Sc3LaS4 (space group Pm-3m) ((001) in-plane biaxial strain of +1.5%) was studied in r2SCAN (remark: without LO-TO splitting), where its highest-frequency Γ mode without LO–TO splitting equals 383 1/cm.

Within MACE-MPA-0+D3(BJ) (machine-learned potential), Ag2InGaO4 (space group P-3m1) is found to have a formation energy from the elements of -1.3 eV/atom.

HgPd5 (space group Cmmm) was studied in r2SCAN, where its formation energy from the elements equals -0.1 eV/atom.

Mg2OS (space group Pmmn) was studied in HSE06, where its formation energy from the elements equals -2.1 eV/atom.